Simulation summary

We ran PET-OMat-S (machine-learned potential) on Mo$_{2}$IrCo$_{2}$Pt$_{3}$ in Pmm2, no. 25 and found that its shear modulus (Hill average) is 106.9 GPa, its Young's modulus (Hill average) is 279.9 GPa, its Poisson's ratio (Hill average) is 0.309, its longitudinal speed of sound in a polycrystal is 4.954 km/s, its transverse speed of sound in a polycrystal is 2.606 km/s and its elastic Debye temperature is 357.2 K. When ScVCr$_{2}$O$_{6}$ in R3, no. 146 is calculated with MACE-MPA-0 (machine-learned potential) (remark: not the ground state), the shear modulus (Hill average) is 83.71 GPa, the Young's modulus (Hill average) is 219.2 GPa, the elastic constant C11 is 308.5 GPa, the elastic constant C12 is 155.4 GPa, the elastic constant C13 is 135.2 GPa and the elastic constant C33 is 267.2 GPa. We ran PET-OMat-S (machine-learned potential) on B$_{2}$Al$_{5}$As$_{4}$Sb$_{3}$ in R3m, no. 160 and found that its shear modulus (Hill average) is 35.42 GPa, its Young's modulus (Hill average) is 89.90 GPa, its elastic constant C11 is 105.2 GPa, its elastic constant C12 is 39.47 GPa, its elastic constant C13 is 38.47 GPa and its elastic constant C33 is 146.1 GPa. When Cu2InGaSe4 in I-4 is calculated with SOGGA, the shear modulus (Hill average) is 10.70 GPa, the Young's modulus (Hill average) is 28.18 GPa, the elastic constant C11 is 45.45 GPa, the elastic constant C12 is 37.44 GPa and the elastic constant C13 is 12.00 GPa.